Calculated properties

CuSbTe (space group #62), (001) surface, 9.0 Å film | GGA-PBEsol | calculated band gap 0.00 eV
Pd2ZnIn intermetallic (space group #123), Si substitutional on In, 1 in 8 | r²SCAN | ΔE_sub 0.58 eV
Pd15CuIn4 intermetallic (space group #123), neutral Pd vacancy (site 3 of 6), 40-atom cell, from the pure elements | PET-MAD-S 1.6 (machine-learned potential) | formation energy E_f 1.20 eV
Tl2Cu2GeTe4 (space group #42), (110) surface, 4.1 Å film | HSE | E_vac − E_VBM 5.44 eV
scandium manganese gallium carbide (Sc2Mn2Ga2C) (space group #12), (010) surface, 6.6 Å film | HSE | total magnetic moment per atom 1.02 μB per atom
ordered Sn0.2Si0.3Ge0.5 (space group #8), Ga substitutional on Si (site 1 of 3), 1 in 9 | r²SCAN | length of lattice vector a 13.56 angstrom | b 4.063 angstrom | unit cell dimension c 9.999 angstrom | average nearest-neighbor distance at the 4-coordinate dopant site 2.445 angstrom | volume change per atom 0.437 %
SrCa2Au3 intermetallic (space group #123), (110) surface, 10.3 Å film | HSE | calculated band gap 0.00 eV
magnesium lead sulfide (MgPbS2) (space group #166), (11-20) surface, 3.9 Å film | N12 (remark: doubtful: it includes the strain energy of another functional's geometry) | surface energy γ 0.18 J m-2
Mg4GaSn3 intermetallic (space group #123) | HSE (remark: doubtful) | average DOS within approximately ±0.4 eV of the Fermi level 0.390 states/eV per atom
calcium chromium oxide (Ca2Cr3O8) (space group #12), (110) surface, 5.1 Å film | HSE | spin polarization around the Fermi energy 100 %
Ni2CuIn2 intermetallic (space group #164), (10-10) surface, 3.6 Å film | DFT-LDA (remark: doubtful: it includes the strain energy of another functional's geometry) | surface energy γ 1.71 J m-2
Zr6NbRh5 (space group Immm), (001) surface, 20.6 Å film | HSE | E_vac − E_F 4.01 eV